Computed values

DFT-PBEsol predicts that GaAlPAs (Pmm2) (external pressure of 3 GPa) (remark: without LO-TO splitting) has a highest Γ-point phonon frequency of 444 cm⁻¹.
SCAN gives the Fe-In compound Fe5In (P-3m1) a DOS within ~0.2 eV of EF of 0.451 states/eV per atom, a spin polarization ratio near the Fermi energy of -25.94 % and a highest spin magnetic moment among all atomic sites of 2.794 μB.
HISS gives niobium cobalt silicide (NbCo3Si4) (R3) a DOS within ~0.2 eV of EF of 0.243 states/eV per atom.
DFT-HSE06 gives NaLiRaSnS4 (I-4) (with the lattice vectors of NaLiRaSnSe4) a calculated Eg of 3.37 eV.
HSE06+D3(BJ) gives TaSn4S7Se3 (P3m1) (remark: doubtful: it includes the strain energy of another functional's geometry) an E_form of -0.62 eV atom⁻¹.
PET-OMat-S+D3(BJ) (machine-learned potential) gives tantalum niobium oxide (Ta3NbO10) (P1) (uniaxial [100] strain of -3%) a volume per atom of 12.0 Å^3/atom.
MACE-MPA-0 (machine-learned potential) predicts that CuScOTe (P4/nmm) has a bulk modulus B0 of 71 GPa.
rVV10 gives C4H6S2 (Fdd2) a volume per atom of 12.1 Å^3/atom.
DFT-PBEsol gives CoTi2Si2 (C2/m) an E_form of -0.85 eV atom⁻¹.
DFT-PBEsol gives the Ti-Ni compound TiNi5 (F-43m) a DOS within ~0.2 eV of EF of 1.167 states/eV per atom.
DFT-PBEsol gives Sn3HfS3Se5 (P3m1) (+2% biaxial strain in the (0001) plane) a median ħω of optical transitions of 3.938 eV.
MACE-MPA-0 (machine-learned potential) gives MgSb2O6 (P-31m) an elastic modulus C44 of 39.95 GPa, a Poisson's ratio (Hill) of 0.278, an isotropic aggregate VP of 5.827 km s⁻¹, a shear sound speed (polycrystalline) of 3.233 km s⁻¹ and a Debye temperature from elastic constants of 466.1 K.
HSE06+D3(BJ) gives C6N4 (P-43m) a bulk modulus B0 of 348 GPa.
r2SCAN+rVV10 predicts that scandium aluminum nitride (Sc3Al2N5) (I-4m2) has a volume per atom of 12.7 Å^3/atom.
DFT-r2SCAN gives delafossite ScAgO2 (R-3m) a bulk modulus B0 of 136 GPa.
DFT-r2SCAN gives nickel vanadium oxide (NiVO4) (P2/c) a magnetic moment of 0.17 μ_B/atom.